crystal, space group, functional, remark, energy of mixing from CaPb4S5 and CaPb4Se5 in the I4/m structure [meV/atom]
CaPb4Se3S2, "Cm, #8", hybrid DFT (HSE06), doubtful: it includes the strain energy of another functional's geometry, 6.014